Simulation summary

monoclinic ordered Sb<sub>2</sub>S<sub>1.5</sub>Te<sub>1.5</sub> (#12) (-1% biaxial strain in the (001) plane) was studied in r2SCAN+D3(BJ), where its mean atomic volume equals 28.8 Å³/atom. trigonal GaBNP (#156) was studied in r2SCAN, where its mean atomic volume equals 11.8 Å³/atom. SnGe3Te4 (Pm) was studied in LDA (remark: doubtful: the gap is so narrow that the bands may be crossed or inverted), where its theoretical minimum vertical band gap equals 0.402 eV. Within LDA, orthorhombic ordered Nb<sub>0.5</sub>Ta<sub>2.5</sub>ZrSi<sub>2</sub> (#35) is found to have a theoretical E<sub>gap</sub> of 0.00 eV. Nb6AlAs (Pm-3) was studied in MS2, where its electronic density of states near the Fermi level (within about 0.2 eV) equals 1.171 states/eV per atom. Within PBE, orthorhombic W<sub>3</sub>GeSi<sub>5</sub> (#44) (+0.8% biaxial strain in the (001) plane) is found to have a mean atomic volume of 14.2 Å³/atom. Within PBEsol, lithium nitrate (LiNO3) (R-3c, No. 167) (+0.75% [11-20] uniaxial strain) is found to have a mean atomic volume of 9.5 Å³/atom. cubic NiMoSi (#216) was studied in PBEsol, where its ΔH<sub>f</sub> equals -0.01 eV per atom.